Simulation summary

* a Si dangling bond (backed by three O) with added F near the interface of SiO2 on the polar faces of 4H-SiC, 4.6 Å into the amorphous SiO2 from interface 1, the Si face, (0001), of 4H-SiC against SiO2: HISS (remark: one site in one model; shallow levels aren't counted; a lower structure may be missing) energetically favoured defect charge q throughout the energy gap of 4H-SiC 0.00 e